First-principles data

Formula & Space group & System & Theory & Remark & Result & expt. \\
\hline
Y$_{6}$Se$_{2}$S$_{3}$ & C2/m, No. 12 & spin-orbit: if heavy & r²SCAN & - & r2SCAN resistivity of a square wire of width 8 nm at 300 K, including any spin-orbit correction 62.4 μΩ cm & - \\
Ho$_{2}$PoS$_{2}$ & Immm, No. 71 & - & HSE & - & volume 30.6 Å^3/atom & - \\
Bi$_{2}$Te$_{3}$ & R$\bar{3}$m, No. 166 & - & Boltzmann equation in r2SCAN+rVV10 & relaxed again to a volume 8% larger than its try's & off-diagonal share of the lattice thermal conductivity at 300 K from r2SCAN Boltzmann transport 5.01 %; anisotropy factor κ$_{lat}$(max)/κ$_{lat}$(min) at T = 300 K from the BTE with the r2SCAN meta-GGA 2.93; lowest directional κ$_{L}$ at 300 K (r2SCAN, phonon BTE) 0.75 W m-1 K-1; r2SCAN BTE mode-averaged phonon linewidth normalized by frequency at 300 K 2.10 %; mean phonon thermal conductivity κ$_{ph}$ at 300 K calculated using r2SCAN with van der Waals corrections 1.72 W m-1 K-1 & thermal conductivity 2 W/(m K) (hexagonal layered) \\
beta-Y$_{2}$Si$_{2}$O$_{7}$ & C2/m, No. 12 & - & HSE & - & computed bandgap energy 6.60 eV & - \\
Cu$_{2}$ZnSiTe$_{4}$ & I$\bar{4}$2m, No. 121 & - & HSE06+D3 & - & computed minimum direct band gap 1.30 eV; ρ 5.95 g/cc; energy relative to the most stable decomposition products -7 meV atom⁻¹ & band gap 1.47 eV (stannite, 300 K, direct), density 5.77 g/cm³ (stannite, 300 K, X-ray) \\
In$_{3}$AlO$_{6}$ & Ia$\bar{3}$, No. 206 & (111) facet & r²SCAN & - & ionization potential 6.21 eV & - \\
BeSnSb$_{2}$ & I$\bar{4}$2d, No. 122 & - & HSE06+D3 & - & computed minimum direct band gap 0.70 eV; computed band gap with SOC 0.24 eV; ρ 5.81 g/cc; energy relative to the most stable decomposition products 18 meV atom⁻¹ & - \\
bixbyite In$_{2}$O$_{3}$ & Ia$\bar{3}$, No. 206 & - & r2SCAN+rVV10 & - & ρ 7.10 g/cc; energy relative to the most stable decomposition products -530 meV atom⁻¹; cohesive energy 4.68 eV/atom & density 7.179 g/cm³ (D5_3), cohesive energy 4.46 eV per atom (heats of formation) \\
Sm$_{3}$Co$_{6}$Sn$_{5}$ & Immm, No. 71 & gap: HSE06 & PBEsol, with independent particles & - & thickness needed to block 193 nm light to OD 3 47 nm; film n at 193 nm 1.56; 193 nm k value of the film 2.28 & - \\
LiCa$_{3}$Te$_{4}$ & Pm$\bar{3}$m, No. 221 & - & r2SCAN+rVV10 & - & computed bandgap energy 0.00 eV & - \\
Ti$_{2}$Si & I4/mcm, No. 140 & - & r²SCAN & - & formation energy -0.71 eV/atom & - \\
PtAg$_{8}$ & I4/mmm, No. 139 & - & r²SCAN & - & formation energy -0.01 eV/atom & - \\